Computed values

PBE gives VWSe5 (space group Pmn21) (at 2.5 GPa) a largest single-site spin moment (m_max) of 0.663 Bohr magnetons.
WC predicts that MgScTe2I (space group I-4m2) has a calculated minimum vertical band gap of 0.833 eV.